TlGaO2 in R32 by r2SCAN -> K0 73 GPa
AlSi2B4O6N4H in P-1, triclinic by r2SCAN -> K0 73 GPa
manganese vanadium nitride Mn4VN5 in I-4, tetragonal by r2SCAN -> K0 140 GPa
SrB6C15N3 in P-6, hexagonal by r2SCAN -> K0 104 GPa
Fe-Co-Sn compound Fe2CoSn in Cmcm, orthorhombic by r2SCAN -> K0 119 GPa
KSi3P3 in Pbam, orthorhombic by r2SCAN+rVV10 -> K0 35 GPa
nickel platinum boride Ni3Pt7B in Cmcm, orthorhombic by r2SCAN -> K0 227 GPa
hafnium tin nitride Hf2SnN4 in Fd-3m, cubic by r2SCAN -> K0 210 GPa
lanthanum iridium oxide LaIr3O6 in C2/m, monoclinic by r2SCAN -> K0 146 GPa
Cu10Al11SiO23(OH) in Pm by r2SCAN+U+rVV10 -> K0 137 GPa
ScLu2Ba4HO7I2 in I4mm, tetragonal by r2SCAN -> K0 38 GPa
niobium molybdenum rhenium silicide NbMo4ReSi2 in P-4m2, tetragonal by r2SCAN -> K0 266 GPa
terbium nickel boride TbNi4B in P6/mmm, hexagonal by r2SCAN -> K0 175 GPa
AlCoAcLaO6 in F-43m, cubic by r2SCAN -> K0 210 GPa
Co-Ni-Pt compound Co2Ni2Pt5 in I4/mmm, tetragonal by r2SCAN -> K0 232 GPa
NaCaZrTaO6 in P21 by r2SCAN -> K0 147 GPa